formula	system	theory	remark	result
Ir(CH$_2$CHCH$_2$)$_2$* + O* → Ir(CH$_2$CHCH$_2$)* + CH$_2$CH(CH$_2$)O* on Ir(100)	-	harmonic transition-state theory on RPBE//rev-vdW-DF2	only an estimate, as no saddle converged	log10 of the forward rate constant in site⁻¹ s⁻¹ at 200 °C and unit coverages -14.9; log10 of the forward rate constant in site⁻¹ s⁻¹ at 300 °C and unit coverages -9.8; log10 of the forward rate constant in site⁻¹ s⁻¹ at 400 °C and unit coverages -6.2; log10 of the backward rate constant in site⁻¹ s⁻¹ at 300 °C and unit coverages -7.7
CH$_2$CO* fragmentation step giving CH$_2$* + CO* on an Rh(100) slab	-	harmonic transition-state theory on optB88-vdW//rev-vdW-DF2	the same calculation in rev-vdW-DF2 missed its lab check on barriers	log10(k$_f$/s⁻¹) at 200 °C 7.3; log10(k$_f$/s⁻¹) at 300 °C 8.5; log10(k$_f$/s⁻¹) at 400 °C 9.4; log10 of the backward rate constant in site⁻¹ s⁻¹ at 300 °C and unit coverages 3.0; log10 of the reaction probability per incident gas molecule at 300 °C 0.0
reaction Ru(cymene)(chd)* + O* → Ru(chd)* + cyclo[C(CH(CH3)2)CH(O)CHC(CH3)CHCH]* on Ru(0001) precovered with 5.0 O per nm²	1.59 nm² cell, chd: 1,3-cyclohexadiene, cymene: p-cymene	harmonic transition-state theory on optB88-vdW//rev-vdW-DF2	the same calculation in rev-vdW-DF2 missed its lab check on clean surfaces' barriers; only an estimate, as no saddle converged; may be too fast, as any rise to the separated fragments isn't counted	log10 of the forward rate constant in site⁻¹ s⁻¹ at 200 °C and unit coverages -6.3; log10 of the forward rate constant in site⁻¹ s⁻¹ at 300 °C and unit coverages -3.0; log10 of the forward rate constant in site⁻¹ s⁻¹ at 400 °C and unit coverages -0.7
the reaction Al(CH3)2Cl* → Al(CH3)2* + Cl* on Al/Ni-terminated NiAl(110) precovered with 7.5 Cl per nm²	0.94 nm² cell	harmonic transition-state theory on rev-vdW-DF2	this method missed its lab check on clean surfaces' barriers; the layer rearranges into a higher form than its reference, and a lower one may exist; an adsorbed state may be short-lived; no saddle was found on the path; may be too fast, as any rise to the separated fragments isn't counted	log10(k$_f$/s⁻¹) at 200 °C 4.2; log10(k$_f$/s⁻¹) at 300 °C 5.9; log10(k$_f$/s⁻¹) at 400 °C 7.1
I transfer from adsorbed SiI$_2$OH to the Mo/Si-terminated tetragonal MoSi$_2$(110) surface to give SiIOH* and I*	-	harmonic transition-state theory on r²SCAN+rVV10//rev-vdW-DF2	the same calculation in rev-vdW-DF2 missed its lab check on barriers	log10(k$_f$/s⁻¹) at 200 °C 11.5; log10(k$_f$/s⁻¹) at 300 °C 11.7; log10(k$_f$/s⁻¹) at 400 °C 11.8; log10 of the backward rate constant in site⁻¹ s⁻¹ at 300 °C and unit coverages 12.1
reaction MoH2Cp2* → MoHCp2* + H* on Mo(321) precovered with 10.8 H per nm²	slab cell with a surface area of 1.67 nm²	harmonic transition-state theory on optB88-vdW//rev-vdW-DF2	the same calculation in rev-vdW-DF2 missed its lab check on clean surfaces' barriers; an adsorbate's ring lies on the surface, and has nearly left its metal; may be too fast, as any rise to the separated fragments isn't counted	log10(k$_f$/s⁻¹) at 200 °C 12.1; log10(k$_f$/s⁻¹) at 300 °C 12.2; log10(k$_f$/s⁻¹) at 400 °C 12.2
reaction Al(dmap)(CH3)* → Al(dmap)* + CH3* on Al/Cu-terminated θ-CuAl2(101)	dmap: 1-dimethylamino-2-propoxide	harmonic transition-state theory on r²SCAN+rVV10//rev-vdW-DF2	the same calculation in rev-vdW-DF2 missed its lab check on barriers	log10(k$_f$/s⁻¹) at 200 °C 0.8; log10(k$_f$/s⁻¹) at 300 °C 2.8; log10(k$_f$/s⁻¹) at 400 °C 4.2; log10 of the backward rate constant in site⁻¹ s⁻¹ at 300 °C and unit coverages 3.5
reaction Ru(dmbd)(CO)3* → Ru(CH3C(CH2)C(CH2)CH2)(CO)3* + H* on Al-terminated RuAl(100) precovered with 1.2 dmbd per nm²	1.61 nm² cell, dmbd: 2,3-dimethylbutadiene	harmonic transition-state theory on r²SCAN+rVV10//rev-vdW-DF2	the same calculation in rev-vdW-DF2 missed its lab check on clean surfaces' barriers; the barrier may be far too high, as the path may not begin at the reactant's lowest pose; may be too fast, as any rise to the separated fragments isn't counted	log10(k$_f$/s⁻¹) at 200 °C -3.9; log10(k$_f$/s⁻¹) at 300 °C -1.0; log10(k$_f$/s⁻¹) at 400 °C 0.9
SiBrCH$_3$* → CH$_3$* + SiBr* on the Si/Ti-terminated C54-TiSi$_2$(131) surface, indexed with a < b < c	-	harmonic transition-state theory on RPBE//rev-vdW-DF2	the saddle has no imaginary mode on a rigid slab; the barrier may be too low, as DFT didn't follow the whole path	log10(k$_f$/s⁻¹) at 200 °C 0.5; log10(k$_f$/s⁻¹) at 300 °C 2.6; log10(k$_f$/s⁻¹) at 400 °C 4.1; log10 of the backward rate constant in site⁻¹ s⁻¹ at 300 °C and unit coverages 8.9
reaction Al(CH3CH(CH2)CH3)Br2* → Al(CH3CH(CH2)CH3)Br* + Br* on Al-terminated D023-ZrAl3(110)	-	harmonic transition-state theory on rev-vdW-DF2	this method missed its lab check on barriers	log10(k$_f$/s⁻¹) at 200 °C 12.1; log10(k$_f$/s⁻¹) at 300 °C 12.2; log10(k$_f$/s⁻¹) at 400 °C 12.2; log10 of the backward rate constant in site⁻¹ s⁻¹ at 300 °C and unit coverages 10.7; log10 of the reaction probability per incident gas molecule at 300 °C 0.0
the reaction H2* → 2 H* on Al-terminated Al3Ta(110) precovered with 21.5 H per nm²	1.4 nm² cell	harmonic transition-state theory on RPBE//rev-vdW-DF2	the barrier may be too high, as the path starts above the reactants' lowest state; the layer rearranges into a higher form than its reference, and a lower one may exist; the layer is metastable	log10(k$_f$/s⁻¹) at 200 °C -4.7; log10(k$_f$/s⁻¹) at 300 °C -2.1; log10(k$_f$/s⁻¹) at 400 °C -0.3; log10 of the reactive sticking probability at 300 °C, assuming no blocking by the layer -15.2
reaction NiCp(NO)* → Ni(cyclo[CCHCHCHCH])(NO)* + H* on Ni/Si-terminated NiSi(111) precovered with 2.6 Si per nm²	slab cell with a surface area of 1.16 nm²	harmonic transition-state theory on optB88-vdW//rev-vdW-DF2	the same calculation in rev-vdW-DF2 missed its lab check on clean surfaces' barriers; an adsorbed state may be short-lived; may be too fast, as any rise to the separated fragments isn't counted	log10(k$_f$/s⁻¹) at 200 °C 0.0; log10(k$_f$/s⁻¹) at 300 °C 2.2; log10(k$_f$/s⁻¹) at 400 °C 3.8
the reaction cyclo[C(CH)CCHCHCH]* → cyclo[CCCHCHCH]* + CH* on Si-terminated ZrSi2(021) (axes c < a < b)	-	harmonic transition-state theory on optB88-vdW//rev-vdW-DF2	the same calculation in rev-vdW-DF2 missed its lab check on barriers; a much lower path may exist	log10(k$_f$/s⁻¹) at 200 °C -7.3; log10(k$_f$/s⁻¹) at 300 °C -3.6; log10(k$_f$/s⁻¹) at 400 °C -1.1; log10 of the backward rate constant in site⁻¹ s⁻¹ at 300 °C and unit coverages -3.3
surface reaction CHCC_ads → CCC_ads + H_ads on CoSi$_2$(110), Co/Si termination	-	harmonic transition-state theory on RPBE//rev-vdW-DF2	-	log10(k$_f$/s⁻¹) at 200 °C -1.4; log10(k$_f$/s⁻¹) at 300 °C 1.2; log10(k$_f$/s⁻¹) at 400 °C 3.1; log10 of the backward rate constant in site⁻¹ s⁻¹ at 300 °C and unit coverages 8.3
the reaction cyclo[C(CH)CCCHCH]* → CHC(C)CHCHC* on Al-terminated Ni2Al3(10-11)	-	harmonic transition-state theory on rev-vdW-DF2	this method missed its lab check on barriers; the saddle has no imaginary mode on a rigid slab; the barrier may be too low, as DFT didn't follow the whole path	log10(k$_f$/s⁻¹) at 200 °C 0.0; log10(k$_f$/s⁻¹) at 300 °C 2.2; log10(k$_f$/s⁻¹) at 400 °C 3.9; log₁₀ of the backward rate constant k$_b$ (s⁻¹) at 300 °C 5.7